DFT results

We ran r²SCAN on titanium at the zirconium position paired with an oxygen self-interstitial in monoclinic zirconium oxide (No. 14) (defect charge of -2) (remark: such values missed their lab check) and found that its ΔE_B(O 1s) w.r.t. perfect bulk (initial-state approx., 1 atom, 3.0 Å from defect center) is 0.01 eV, its ΔE_B(O 1s) w.r.t. perfect bulk (initial-state approx., 1 atom, 3.2 Å from defect center) is -0.52 eV, its initial-state O 1s core-level binding-energy shift relative to the perfect crystal, averaged over 2 atoms 3.4 Å from the defect center is -0.41 eV, its ΔE_B(O 1s) w.r.t. perfect bulk (initial-state approx., 1 atom, 3.6 Å from defect center) is -0.17 eV, its ΔE_B(O 1s) w.r.t. perfect bulk (initial-state approx., 1 atom, 3.7 Å from defect center) is -0.56 eV and its ΔE_B(O 1s) w.r.t. perfect bulk (initial-state approx., 1 atom, 4.1 Å from defect center) is -0.50 eV. When Hf on Si's site in β-Si3N4 (P63/m) (charge -2, no free-carrier scattering, 1e20 defects/cm³, averaged over directions) is calculated with HSE06 (partly with r2SCAN force constants) + T-matrix and Boltzmann transport (remark: the same calculation in r2SCAN missed its lab check on dopants that give free carriers; the defect's scattering is probably a little low; this method makes the pure crystal's conductivity far too high), the κ_lat at 300 K with the defect modeled as a pure force-constant perturbation is 77.7 W/(m K). When aluminum at the hafnium position in hafnium diboride (HfB2) (No. 191) is calculated with r²SCAN, the Bader charge on Al is 2.34 e, the μ(Al) is 0 Bohr magnetons, the relaxation volume is -3.7 Å^3, the minimum Al-B distance is 2.48 Å and the minimum Al-Hf distance is 3.11 Å. We ran ωB97M-V//r2SCAN+rVV10 on the reaction Sn(NH2)2* + 2 F* → Sn vacancy + SnF2(NH2)2(g) at a top Sn atom (originally bonded to 5 O and 1 F) on fluorinated rutile SnO2(110) slab with 9.3 surface F per nm² (in-plane supercell area: 1.29 nm2) (remark: not checked against measurements; a state may be metastable; sensitive to the slab's thickness) and found that its ΔE_des of the etch product is 4.25 eV. When the etch step (*O)Si(OH)3 + H2O(g) → *OH + Si(OH)4(g) (H2O breaking the last Si-O back bond; once the site has reacted with 2 H2O) on NH2-terminated α-cristobalite SiO2(101) at 4.9 NH2 nm⁻² (lateral cell size: 1.63 nm²) is calculated with r2SCAN+rVV10 (remark: the surface is metastable, as it has a lower form), the new O-H bond length in the product is 0.98 Å. We ran B3LYP-D4/C-PCM on the third transition state in the aqueous cleavage of the Si-Si bond of Si(OH)2-Si on an edge of a ten-atom cage cut from silicon and capped with H, as on a (100) face (a cluster model of silicon) by OH⁻ with N(CH3)4⁺ (3 further explicit waters, etchant at 1 mol/L, its parts already together, associative path; at this point: H transfer) and found that its r(Si–Si_leaving) is 4.202 Å and its unsigned wavenumber of the imaginary mode is 1475 cm⁻¹. We ran HISS on tantalum at the hafnium position paired with a hydrogen interstitial in ordered Hf0.5Zr0.5O2 (No. 7) (total spin moment of 1 μB in the -1 charge state and 0 μB in the -2 charge state, with a metastable structure in the -1 charge state) (remark: a lower electronic state was found; the host also self-traps holes; such values missed their lab check) and found that its emission linewidth at 0 K for hole capture by the -2 charge state is 0.48 eV. When boron phosphide (BP) (No. 216) (fully relaxed (111)[11-2] shear deformation) is calculated with r²SCAN, the stored elastic energy under 1.4% shear deformation is 1.1 meV/atom, the stored elastic energy under 3.5% shear deformation is 6.9 meV/atom, the stored elastic energy under 7% shear deformation is 26.9 meV/atom, the stored elastic energy under 10.5% shear deformation is 58.9 meV/atom, the stored elastic energy under 14% shear deformation is 101.2 meV/atom and the stored elastic energy under 17.5% shear deformation is 151.7 meV/atom. When intermediate 2 of the aqueous Zr(OH)3-OZr(OH)3 + H3PO4 reaction (Zr-O bond breaking, cluster model of ZrO2) (2 further explicit waters, etchant at 1 mol/L, a path on which the metal first binds the new group; at this point: with the bond whole and a new group other than water on the metal) is calculated with B3LYP-D4/C-PCM, the d(Zr–O) for the bond to the leaving group is 2.111 Å. When lanthanum at the hafnium position paired with scandium at the hafnium position in baddeleyite-type hafnium dioxide (charge -1, spin 1/2, about C1 symmetry, nucleus: O with 3 Hf at 2.04 to 2.13 Å, 4.88 Å from the atom with the most spin) is calculated with r2SCAN on HSE06 geometries (remark: this charge is never the stable one), the ¹⁷O nuclear quadrupole coupling e²Qq/h is 0.53 MHz and the atomic spin population (Voronoi partitioning) is 0.020 electrons. When an O atom (neighbours Ga at 1.84 Å (which has 4 O), Ga at 1.89 Å (4 O), Ga at 2.24 Å (5 O); 3.41 Å from the defect) at an O vacancy holding one H (charge +1; as H on metal; the missing O was bonded to 3 Ga; nearest metals Ga at 1.8 Å, Ga at 2.0 Å, Ga at 2.1 Å, Ga at 3.1 Å and Ga at 3.6 Å) in amorphous In-Ga oxide (In:Ga = 1:5) is calculated with r²SCAN (remark: not checked against measurements; a learned potential made the glass; without the cell's charged background, about 0.2 eV higher per unit of positive charge; with the core hole its sign may differ), the initial-state O 1s core-level shift (CLS) from the mean O binding energy in the defect-free film is 0.33 eV and the initial-state ΔBE(O 1s) vs. the same atom without the defect is 0.26 eV. We ran RPBE//rev-vdW-DF2 on the reaction Co(acac)3(g) + Si2H6(g) → CoSi2(s) + 3 CH3CCH(g) + 6 CO(g) + 15/2 H2(g) (acac: acetylacetonate) (remark: this method missed its lab check, putting depositions too far uphill) and found that its reaction energy without zero-point or thermal corrections is 10.70 eV, its Gibbs free energy of reaction at 200 °C and 1 bar partial pressure of each gas is -1.13 eV, its Gibbs free energy of reaction at 300 °C and 1 bar partial pressure of each gas is -3.22 eV and its Gibbs free energy of reaction at 400 °C and 1 bar partial pressure of each gas is -5.32 eV. When hafnium at the aluminum position in wurtzite aluminum nitride (No. 186) (charge -1, spin 1, about Cs symmetry, nucleus: Al with 4 N at 1.81 to 1.90 Å, 3.24 Å from the atom with the most spin, mean of 2 alike) is calculated with r2SCAN on HSE06 geometries (remark: the ground state is unsure; the isotropic part lacks core polarization), the isotropic component of the aluminum-27 hyperfine interaction is 39.5 MHz and the ²⁷Al dipolar hyperfine coupling b (A_∥ = a_iso + 2b) is 1.61 MHz. When an O atom (bonded to 1 In, 1 Ga and 1 Zn; 3.96 Å from the defect) at interstitial H (charge +1; as a hydroxyl; nearest metals Zn at 2.4 Å, Zn at 2.5 Å, Zn at 2.6 Å, Ga at 2.9 Å and Zn at 3.2 Å) in amorphous multicomponent oxide with In, Ga and Zn cations in a mole ratio of 2:1:3 is calculated with HSE06 on r2SCAN geometries (remark: such values missed their lab check; a learned potential made the glass; includes a lasting rearrangement of the glass), the electric quadrupole coupling constant C_Q of the O-17 nucleus is 6.19 MHz. When an H atom (neighbours In at 2.02 Å (which has 4 O), In at 2.04 Å (4 O), In at 2.33 Å (5 O); nearest O at 2.53 and 2.58 Å) at an O vacancy holding one H (charge +1; as H on metal; the missing O was bonded to 4 In; nearest metals In at 2.1 Å, In at 2.3 Å, In at 2.3 Å, In at 2.5 Å and In at 3.1 Å) in amorphous In-Ga-Zn oxide (In:Ga:Zn = 3:1:1) is calculated with LAK on r2SCAN geometries (remark: such values missed their lab check, which had only other elements; a learned potential made the glass), the C_Q (e²qQ/h) of ²H is -0.024 MHz and the EFG asymmetry parameter η is 0.83. When a free-standing 0.72 nm thick (0001) film of TaN (P-6m2) (5 atomic layers, both faces Ta-terminated, with 6.7 F atoms/nm² adsorbed in an ordered layer on the top face, 300 K, current along [11-20]) is calculated with PBEsol + non-self-consistent spin-orbit coupling on rescaled r2SCAN geometries (remark: not checked against measurements; functionals differ widely on its moments), the ballistic Landauer conductance per width is 4.33 G₀/nm, the ballistic conductance normalised to cross-sectional area is 0.468 ×10¹⁵ S/m², the conductance per unit cross section relative to bulk in the ballistic limit is 24.6, the ratio of electrical conductivity to that of the bulk for a common constant relaxation time is 23.4 and the ballistic conductance ratio G/G_clean (same crystallographic direction) is 0.531. When Br at the Cu(111)/Ru(0001) coincidence interface (solute on the most compressed Cu site, 1 solute per 0.72 nm², 13:12 surface-cell match, 16.1° rotation, Ru strained -2.7% and -2.7%) is calculated with r²SCAN (remark: not checked against measurements; an idealized interface, with no sites tried inside the Ru), the dopant or impurity segregation energy, bulk Cu substitutional site as zero (negative if trapped) is 0.10 eV. We ran HSE06-D3(BJ)//r2SCAN+rVV10 on the reaction N2H4(g) + C2H5* → N2H3* + C2H6(g) (exchange with a surface group; the molecule's H atom bonds to the surface group's C atom, and the rest of the molecule stays on the surface) at a surface Ga atom on otherwise uncovered (11-20) surface of GaN (H adsorbed on a neighbouring N atom, 1.14 nm² slab cell) (remark: not checked against measurements) and found that its activation energy from the adsorbed state is 1.74 eV, its relative energy of the transition state (zero = separated reactants) is -0.32 eV and its reverse barrier from the adsorbed products is 0.54 eV. When interstitial manganese (Mn_{i}) diffusion in rhombohedral lanthanum aluminum oxide (path: the lowest for long-range travel along one line, charge 0) is calculated with GGA-PBEsol (remark: rough, as the host's stress is far from linear; a rival form or path lies close; not checked against measurements), the migration volume (positive if pressure raises the barrier) is 3.8 Å^3. When the band of the rock of SiH2 bonded to Cl and Ge (one mode per cell) at the reacting site after the step SiH3Cl(g) → SiH2Cl* + H* (at the two atoms of one dimer (bare Si and bare Ge)) on clean 2×1-reconstructed Si(001) surface (slab model with a cell area of 2.4 nm²) is calculated with GGA-PBEsol (remark: not checked against measurements; the product may have lower forms), the IR intensity per cell with the field normal to the surface is 1.1 km/mol. We ran r²SCAN on an N vacancy near the interface of HfO2 on GaN(0001) (4.1 Å into the GaN from interface 1, the Ga face, (0001), of GaN against HfO2, at a site bonded to 4 Ga) (remark: one site in one model; a metastable level in HSE06; the same calculation in HSE06 missed its lab check) and found that its +3/+2 CTL relative to the GaN VBM is 0.06 eV and its +1/0 CTL relative to the GaN VBM is 2.36 eV. When Ir(CH2CCH2) on N-precovered Ir(111) (5.8 N/nm²) (periodic surface cell of 1.03 square nanometres) is calculated with rev-vdW-DF2, the Bader net charge Q_ads is 0.73 e, the work function change upon adsorption, ΔΦ is -1.06 eV and the highest-frequency harmonic mode of the adsorbate is 3115 cm⁻¹. When hafnium at the aluminum position paired with an oxygen-site vacancy in α-aluminium oxide (charge -2, spin 1/2, about C1 symmetry, nucleus: O with 4 Al at 1.86 to 2.03 Å, 3.39 Å from the atom with the most spin) is calculated with PBEsol on HSE06 geometries, the a_iso(¹⁷O) is -48.5 MHz, the ¹⁷O anisotropic HFCC A_aniso (A∥ = A_iso + 2A_aniso) is -4.82 MHz, the ¹⁷O nuclear quadrupole coupling e²Qq/h is 1.82 MHz and the atomic spin population (Voronoi partitioning) is 0.040 electrons. When the gas-phase complex formed between AlH(CH3)2 and (CH3)3CNH2 before protolysis releases H2 and leaves Al((CH3)3CNH)(CH3)2 (in the singlet electronic state) is calculated with PBE0-D3(BJ)//ωB97X-D3(BJ) (remark: not checked against measurements), the enthalpy minus the summed enthalpies of the isolated reactants, all at 298 K is -119.0 kJ/mol.